Zn3MgSeS2Te [Amm2] / HSE (remark: doubtful: it includes the strain energy of another functional's geometry) / excess enthalpy over a mechanical mixture of Amm2 MgZn3Se3Te and Amm2 MgZn3S3Te 10.58 meV/atom